The gallium-carbon pair (Ga_{Si}–C_{Si}) in 4H-CSi (4H polytype, charge 0, Cs symmetry, local vibrational mode: the highest of 3, mostly of atoms other than the defect's C, in a phonon gap) was studied in r²SCAN, where its fractional contribution to the mode's kinetic energy from one C neighbor 1.68 Å from the defect C (top contributor of 2 such neighbors) equals 0.24, its mode localisation by kinetic energy fraction on the more weakly participating of 2 C neighbours 1.68 Å from the defect's C equals 0.15, its fractional contribution to the mode kinetic energy from one C neighbor 1.69 Å from the defect's C equals 0.14, its kinetic energy distribution (KED) fraction for the C atom in the defect equals 0.07 and its fractional contribution to the mode kinetic energy from one C neighbor 1.61 Å from the defect's C equals 0.03.
The sulfur-sulfur pair (S_{Ge}–S_{Ge}) in α-Ge (at the measured lattice, charge +2, D3d symmetry, local vibrational mode: the highest of 2, shared by the defect's S and S, 2-fold degenerate) was studied in r²SCAN, where its 5th largest fractional contribution to the mode kinetic energy among the 6 Ge neighbours 2.38 Å away from the S of the defect equals 0.04 and its 6th largest fractional contribution to the mode kinetic energy among the 6 Ge neighbours 2.38 Å away from the S of the defect equals 0.03.
Within r²SCAN, the vacancy-aluminum pair (V_{Zn}–Al_{Zn}) in sphalerite SeZn (charge -1, Cs symmetry, local vibrational mode: the 2nd highest of 3, mainly a stretch of Se-Al) is found to have a kinetic energy distribution (KED) fraction for the Al atom in the defect of 0.81, a squared amplitude of the normalised mass-weighted eigenvector on a Se atom 2.43 Å from the defect Al, larger of 2 such values of 0.10, a mode KE fraction on one Se at 2.43 Å from defect Al (lower of 2 values) of 0.03 and an angle of the mode eigenvector to a ⟨111⟩ axis at the defect's aluminum atom of 15 degrees.
The beryllium-boron pair (Be_{i}–B_{Ga}) in α-GaN (charge +2, Cs symmetry, local vibrational mode: the 10th highest of 13, in a phonon gap) was studied in r²SCAN, where its fractional contribution to the kinetic energy of the mode from one nitrogen atom located 1.56 Å from the defect boron equals 0.26, its kinetic energy distribution (KED) fraction for the Be atom in the defect equals 0.25, its fractional contribution to the kinetic energy of the mode from one nitrogen atom located 1.55 Å from the defect boron equals 0.22, its kinetic energy distribution (KED) fraction for the B atom in the defect equals 0.06, its fractional contribution to the mode kinetic energy from a Ga neighbour 2.46 Å away from the Be of the defect equals 0.03 and its fractional contribution to the kinetic energy of the mode from one nitrogen atom located 1.46 Å from the defect boron equals 0.02.